Calculated properties

Compound	Symmetry	System	Theory	Result
vanadium digermanide	#139	-	optPBE-vdW	atomic volume 15 Å³/atom
ZrPtSSe3	#8	-	HSE06+D3(BJ)	calculated bandgap energy 1.0 eV
CdZn2Bi2	#164	-	WC	density of states N(E) averaged over approximately EF ± 0.4 eV 0.352 states/eV per atom
Sc6BC	#10	periodic 1/1 multilayer	PET-OMat-S (machine-learned potential)	atomic volume 20 Å³/atom
Sn2Ge2SPoTe2	#35	periodic 2/2 multilayer	r2SCAN meta-GGA	mean Sn NN distance 2.796 angstrom
WIr2Pt2	#85	periodic 2/2 multilayer	PET-OMat-S (machine-learned potential)	atomic volume 15 Å³/atom
Th2CuAgAs2O2	P-4m2	-	OFR2	atomic volume 17 Å³/atom
Pd2AgAl	P4/mmm	-	r2SCAN meta-GGA	atomic volume 15 Å³/atom
Ti2Co4IrPt	#123	periodic 1/1 multilayer	WC	calculated bandgap energy 0.0 eV
Fe2PtPdSi2	#99	-	WC	atomic volume 13 Å³/atom
Ti3Te	#63	-	r2SCAN meta-GGA	atomic volume 18 Å³/atom
TlKS	#62	-	DFT (PBEsol)	formation energy from the elements -0.7 eV/atom